Computed values

We ran AM05 on Ba3SrBi2S (Immm, No. 71) and found that its CBM effective mass is 0.08 m_0.
We ran HSE03 on Rh(Mo) in WC-type MoC (1 in 18) and found that its D(E) averaged from about 0.4 eV below to about 0.4 eV above EF is 0.181 states/eV per atom.